First-principles data

Formula & Symmetry & System & Method & Remark & Result \\
\hline
gaseous MoMe & - & name: methylmolybdenum & ωB97M-V//ωB97X-D3(BJ) & - & Mo 5s AO contribution to the ionized MO (vertical ionization) 62 %; Mo 4d AO contribution to the ionized MO (vertical ionization) 26 %; C 2p AO contribution to the ionized MO (vertical ionization) 8 %; root-mean-square orbital radius r$_{rms}$ of the electron removed by vertical ionization 1.8 angstrom \\
reaction of TiBr$_{4}$ with H$_{2}$O$_{2}$ to form Ti(OOH)Br$_{3}$ and HBr in the gas phase & - & - & ωB97M-V//ωB97X-D3(BJ) & this method missed its lab check on activation energies & enthalpy barrier at 298 K with respect to the free reactants on the singlet potential energy surface 19.6 kJ/mol \\
tetragonal SrTiO3 & I4/mcm & vacancy of Ti, charge -3, spin 1/2, about C1 symmetry, nucleus: O with 2 Ti at 1.97 to 2.07 Å and 3 Sr at 2.70 to 2.80 Å, 2.33 Å from the atom with the most spin & HSE & this charge is never the stable one; some of the distortion may be the host's own & atomic p spin population ρ$_{p}$ (PAW sphere) 0.236 electrons \\
NaCl-type Al$_{0.75}$Sc$_{0.25}$N with Y substituting 8.33% of the cations & - & zero stress, one Al$_{32}$Sc$_{12}$Y$_{4}$N$_{48}$ special quasirandom structure (SQS) & HSE06 on r2SCAN+rVV10 geometries & not checked against measurements & VBO vs. wurtzite phase, anion-site alignment 1.06 eV; conduction band edge position relative to the wurtzite conduction band edge, aligned at the anions -1.10 eV \\
O$_{2}$ on clean In$_{0.5}$Ga$_{0.5}$As(110) & - & not dissociated, surface concentration 0.69E14 cm-2 & r2SCAN+rVV10 & the alloy is an ordered stand-in; a bond of the surface opens & surface deformation energy 1.71 eV; adsorbate deformation energy 1.82 eV; interaction energy between the deformed adsorbate and the deformed surface -4.60 eV; nonlocal correlation contribution to the adsorption energy (dispersion) -0.10 eV; change in vibrational zero-point energy (ZPE) due to adsorption 0.05 eV; highest-frequency harmonic mode of the adsorbate 747 1/cm \\
diamond cubic Si & - & N$_{\mathrm{i}}$ defect, charge 0, Cs symmetry, local vibrational mode: the highest of 4 & r²SCAN & - & isotopic shift in harmonic frequency on replacing the defect's ¹⁴N with ¹⁵N -22.8 1/cm; isotopic shift Δν in the harmonic approximation (³⁰Si relative to ²⁸Si at a site 1.73 Å from the N of the defect) -3.9 1/cm \\
amorphous oxide with a metal composition of In:Ga:Zn = 2:3:1 & - & hydroxyl's H at interstitial H (charge +1) & LAK on r2SCAN geometries & such values missed their lab check, which had only other elements; a learned potential made the glass; some sites include a lasting rearrangement of the glass & mean magnitude of the ²H quadrupolar coupling constant C_Q over 8 sites 0.248 MHz; lowest absolute value of C_Q(²H) across 8 sites 0.190 MHz; ²H quadrupole coupling e²qQ/h (C_Q), largest magnitude among 8 sites 0.279 MHz; 1σ variation over 8 sites in the unsigned ²H NMR quadrupolar coupling C_Q 0.029 MHz \\
free-standing (001) slab of monoclinic (P21/c) ZrO$_{2}$ with 2 cation layers & - & 27 Å² surface cell, 2 × (one O swapped for 2 F) on each of the top and bottom faces & r2SCAN+rVV10 & not checked against measurements & surface formation energy (mean of both faces, relative to the crystal and free HF and H2O at 0 K) -1.00 J/m^2; relative energy (references: monoclinic P21/c bulk, free HF and free H$_{2}$O, 0 K) -839.2 meV per cation; total-energy change per oxygen atom of the bare film replaced by 2 F, with uptake of HF and release of H$_{2}$O (exothermic if negative) -2.533 eV; vacuum-level difference ΔE$_{vac}$ between the two sides (absolute value) 0.00 eV; IE shift vs. bare film (from bulk E$_{v}$, avg. of both faces) 2.49 eV \\
porous OSG (SiCOH) with CH3/Si = 2/3 (Si$_{27}$C$_{18}$O$_{45}$H$_{54}$ cell) & - & one Ar atom, closest guest–host pair Ar···H at 3.19 Å, in one cell's bottleneck centred 3.16 Å from the nearest atom of the glass without the guest & PBE0-D3(BJ) on r2SCAN+rVV10 geometries & not checked against measurements; the glass is a bond-switching model; the top is approximate, as no saddle converged & permeation barrier (highest point on the lowest-barrier path through the glass, relative to the free gas) -0.10 eV; percolation barrier for diffusion through the glass, measured from the deepest site 0.07 eV \\
amorphous InGaZnO$_{4}$ (a-InGaZnO$_{4}$) & - & H atom (of a hydroxyl; nearest O at 0.971 and 2.03 Å; its O has In at 2.19 Å (which has 6 O), In at 2.21 Å (5 O), In at 2.30 Å (5 O)) at an O vacancy holding two H (charge +2; as one H on metal and a hydroxyl; the missing O was bonded to 2 Ga and 1 Zn; nearest metals Ga at 2.0 Å, Zn at 2.1 Å, Ga at 2.5 Å, Ga at 3.1 Å and In at 3.4 Å) & LAK on r2SCAN geometries & such values missed their lab check, which had only other elements; a learned potential made the glass & ²H quadrupole coupling C_Q (eQV_zz/h) 0.281 MHz; asymmetry parameter of the nuclear quadrupole interaction 0.04 \\
clean Cu(111) & - & C atom (bonded to O and 2 C) of intact adsorbed acetone, adsorbed at an areal density of 1.14/nm² & r2SCAN on r2SCAN+rVV10 geometries & - & Bader charge on C in the ground state 0.93 e; Bader charge of C with the core hole (hole charge included) -0.21 e; gain in QTAIM electron population of the adsorbate due to the core hole (exaggerates the charge transfer) 1.07 \\
O interstitial in amorphous In-Ga-O (In:Ga = 2:1) & - & site forming a peroxide in charge state 0, one O bonded to Ga (1.98 Å) and In (2.26 Å), the other to two In (2.22 and 2.24 Å) & DD-PBE0 & a learned potential made the glass; not checked against measurements, and a related check on crystals missed; one site in one model & (0/2-) thermodynamic transition level below the conduction band edge 1.09 eV; (0/2-) thermodynamic transition level above the valence band edge 2.08 eV \\
amorphous In-Zn mixed oxide with a molar In-to-Zn ratio of 1:5 & - & Zn atom (bonded to 5 O; 3.84 Å from the defect) at an O vacancy holding two H (charge +2; as one H on metal and a hydroxyl; the missing O was bonded to 1 In and 3 Zn; nearest metals Zn at 1.9 Å, Zn at 2.2 Å, In at 2.3 Å, Zn at 2.8 Å and Zn at 3.1 Å) & HSE06 on r2SCAN geometries & such values missed their lab check; a learned potential made the glass & C_Q(⁶⁷Zn) 23.6 MHz \\
chlorinated monoclinic HfO2(-111), with 9.2 Cl per nm² & - & reaction Hf(HCOO)4* → Hf vacancy + Hf(HCOO)4(g) at a top Hf atom (originally bonded to 4 O and 3 Cl), 1.31 nm² cell & HSE06-D3(BJ)//r2SCAN+rVV10 & not checked against measurements; includes the strain of a crowded layer; may include a rearrangement of the surface & desorption energy (E$_{des}$) of the etch product 4.19 eV \\
Al in place of Hf paired with a vacancy of O at the 180° domain wall on (010) in polar orthorhombic (Pca21) Hf0.5Zr0.5O2 & - & with the tetragonal pattern kept and the polar layers in register, cations ordered in planes that alternate along c, charge +1, defect at (0, 0, 0) and (-0.25, -0.25, 0.25) of the non-polar parent's cell, 3-fold O site, one defect per 53 Å² of wall, wall moving with oxygen staying in its cation tetrahedron & r2SCAN+rVV10 & not checked against measurements; the wall slides freely from some places; only estimated from the clean wall's barrier; uncorrected for its images' field, which can attract the wall & overall migration barrier of the domain wall past the defect in the easier direction 1.290 eV; highest overall energy barrier for domain-wall motion past the defect in the harder direction 1.430 eV \\
gas-phase dissociative electron attachment e⁻ + EtSH → CH2CH2SH + H⁻ & - & parent molecule: ethanethiol & r2SCAN-D4//ωB97X-D3(BJ) & not checked against measurements & thermochemical threshold E$_{th}$(0 K) 3.35 eV \\
HfO$_{2}$:Er (Pca2₁, 6.25% cation-site substitution, 1.56% of O sites vacant for charge balance) & - & (111) film with ε$_{xx}$ = ε$_{yy}$ = 0% in the film plane, one quasirandom Hf$_{30}$Er$_{2}$O$_{63}$ supercell, monodomain, index 1 for the long axis, index 3 for the polarization direction relative to fluorite & DFT-LDA & not checked against measurements & elastic stiffness C$_{11}$ 409 GPa; elastic stiffness C$_{22}$ 401 GPa; elastic stiffness C$_{33}$ 394 GPa; elastic stiffness C$_{23}$ 138 GPa; elastic stiffness C$_{13}$ 134 GPa; elastic stiffness C$_{12}$ 168 GPa \\
the aqueous half-reaction [IrCl4(H2O)2] + e⁻ ⇌ [IrCl4(H2O)2]⁻ & - & - & ωB97M-V/C-PCM//B3LYP-D4 with no outer waters and a literature proton hydration energy & the same calculation in ωB97M-V/SMD missed its lab check & E⁰ vs. standard hydrogen electrode 2.01 V \\
a-SiO$_{2}$ (4.1 F/nm²) & - & etch step (*O)2SiF2 + HF(g) + NH3(g) → (*O)SiF3 + *OH + NH3(g) (HF breaking the Si-O back bond, with NH3 as the proton's relay), cleavage of the 1.61 Å bond of the Si initially coordinated by F at 1.56 and 1.58 Å and O at 1.60 and 1.61 Å, cell area 1.45 nm² & RPBE//r2SCAN+rVV10 & not checked against measurements; a lower adsorbed state, with the proton already passed, may exist; one patch of a glass that a learned potential made; one site of one small amorphous model; the surface is metastable, as it has a lower form & co-adsorption energy of the two reactant molecules (negative if bound) -0.23 eV \\
the aqueous cleavage of the Si-N bond of Si(NH2)(OH)2-NH2 (a cluster model of silicon nitride) by H3PO4 & - & 3 further explicit waters, etchant at 1 mol/L, associative path & r2SCAN-D4/SMD//B3LYP-D4 & this method missed its lab check; the change with temperature is unreliable; ωB97M-V's Si-N barriers are far below those from measured etch rates & log₁₀(k$_{TST}$/s⁻¹) per bond (80 °C, [etchant] = 1 M) 7.7; log₁₀(k$_{TST}$/s⁻¹) per bond (160 °C, [etchant] = 1 M) 8.9 \\
amorphous TiO2 with 4.1 OH per nm² & - & reaction O-H* + Ru(EtCp)2 → O-Ru(EtCp)* + EtCpH (Ru(EtCp)2 = bis(ethylcyclopentadienyl)ruthenium) at a full inhibitor layer of butanethiol (bound by BuSH + OH* → C4H9S* + H2O; 2.7 per nm²), less one molecule per cell,, 1.46 nm² cell, gas at 10 Pa & transition-state theory on optB88-vdW//r2SCAN+rVV10 & not checked against measurements; one patch of a glass that a learned potential made; with estimated vibrations & log10 of the net turnover frequency in s⁻¹ at 150 °C, neglecting competing reactions -12.8; log10 of the net turnover frequency in s⁻¹ at 250 °C, neglecting competing reactions -10.6; log10 of the net turnover frequency in s⁻¹ at 350 °C, neglecting competing reactions -9.2 \\
SiCl$_{3}$I(ads) → SiCl$_{3}$(ads) + I(ads) on Si-terminated tetragonal MoSi$_{2}$(112) & - & - & harmonic transition-state theory on rev-vdW-DF2 & this method missed its lab check on barriers & log10 of the forward rate constant in s⁻¹ at 200 °C 8.5; log10 of the forward rate constant in s⁻¹ at 300 °C 9.2; log10 of the forward rate constant in s⁻¹ at 400 °C 9.7; base-10 logarithm of the per-site reverse rate constant in s⁻¹ at 300 °C and unit coverages -4.7; base-10 logarithm of the reactive sticking coefficient at 300 °C -3.3 \\
N-MoOF$_{3}$* on amorphous Si$_{3}$N$_{4}$ (4.3 NH$_{2}$ nm⁻², 4.3 NH nm⁻²) formed from MoOF$_{4}$ and N-H* by HF elimination & - & reaction MoOF3* + H2 → MoHOF2* + HF, surface cell area 1.16 nm² & HSE06-D3(BJ)//r2SCAN+rVV10 & not checked against measurements; an unconfirmed saddle; its edge-sharing tetrahedra may be unusually reactive; one patch of a glass that a learned potential made; the slab has a lower form & E$_{TS}$ − E$_{IS}$, with the adsorbed state as initial state (IS) 1.48 eV; E$_{TS}$ − E(separated reactants) 1.38 eV \\
gaseous Sn(nacnac)2 & - & nacnac: N,N'-dimethyl-2,4-pentanediiminato & PBE0-D3(BJ) & - & molecular dipole moment 1.80 D; HOMO eigenvalue -5.22 eV; calculated H-L gap 4.66 eV; ZPE 1017.2 kJ/mol; S°_298 651 J/(mol K); ω of the strongest IR band (harmonic) 1546 1/cm \\
monolayer SnSe in the SnS structure & - & with +4% biaxial strain applied, after relaxing an initially polar structure & DFT-LDA & not checked against measurements & lattice constant along the armchair (AC) axis 4.365 angstrom; in-plane lattice constant along zigzag 4.366 angstrom; distance between the top and bottom atomic planes 2.68 angstrom; polar cation displacement along the armchair direction 0.290 angstrom; 2D in-plane polarization P$_{in}$ 228 pC/m; Z$_{eff}$ per metal atom over its polar displacement 4.7 e \\
wurtzite Ga$_{0.75}$Sc$_{0.25}$N containing 8.33 at.% aluminum relative to total cations & - & stress-free, Ga$_{32}$Sc$_{12}$Al$_{4}$N$_{48}$ SQS supercell, one configuration, monodomain & GGA-PBEsol & not checked against measurements & elastic stiffness C$_{11}$ 289 GPa; elastic stiffness C$_{12}$ 137 GPa; elastic stiffness C$_{13}$ 117 GPa; elastic stiffness C$_{33}$ 252 GPa; elastic stiffness C$_{44}$ 78 GPa \\
Ru & P6$_{3}$/mmc, #194 & hydrogen hopping between interstitial positions & PBEsol on rescaled r2SCAN geometries & the same calculation in r2SCAN missed its lab check on activation energies & diffusion barrier along [001] without ZPE correction 0.57 eV; energy barrier for [001] diffusion with zero-point vibrational energy from r2SCAN 0.62 eV \\
Ta(CO)* on Si-terminated TaSi$_{2}$(10$\bar{1}$2) & - & - & r2SCAN+rVV10//rev-vdW-DF2 & the same calculation in rev-vdW-DF2 missed its lab check; the surface itself rearranges & reaction energy to form it from solid tantalum and gaseous CH$_{4}$, H$_{2}$O and H$_{2}$ 1.39 eV \\
aqueous cleavage of the Si-N bond of Si(OH)3-N(SiH3)2 (a cluster model of silicon nitride) by water (helped by NH4⁺) & - & 1 M etchant, 3 more waters treated explicitly, associative channel & ωB97M-V/SMD//B3LYP-D4 & this method missed its lab check; in ωB97M-V/SMD it lies below a neighboring minimum, so is no barrier from that side & ΔG(TS2, Si–N cleavage + 2 H transfers) vs. separated reactants at 25 °C 85.5 kJ/mol \\
gas-phase ion-pair dissociation e⁻ + AsH$_{2}$Cl → AsH$_{2}$⁺ + Cl⁻ + e⁻ & - & - & r2SCAN-D4//ωB97X-D3(BJ) & not checked against measurements & thermochemical threshold E$_{th}$(0 K) 9.21 eV \\
gas-phase dissociation AlMe2(hfac)⁻ → AlMe(hfac)⁻ + CH3 & - & hfac: hexafluoroacetylacetonato & ωB97M-V//ωB97X-D3(BJ) & not checked against measurements; a ground state's spin is unsure & D(0 K) 3.48 eV \\
α-Al2O3 & R-3c & F on O's site next to Mg on Al's site, in its lowest form at each charge & HSE & the pair may not be bound; not checked against measurements & relaxation volume at charge -2, Fermi level at the top of the valence band 11.5 Å3; defect relaxation volume in charge state -2 at E$_{F}$ = E$_{CBM}$ -4.9 Å3; rate of change of the formation energy with equibiaxial tensile strain in (001), charge -2, Fermi level at the top of the valence band -501 meV/%; minimum ∂E$_{form}$/∂ε over orientations, uniaxial tension along [100] with lateral relaxation, charge state -2, Fermi level at E$_{v}$ -193 meV/%; maximum strain derivative of the defect formation energy over orientations, uniaxial tension along [100], charge state -2, Fermi level at the VBM -165 meV/% \\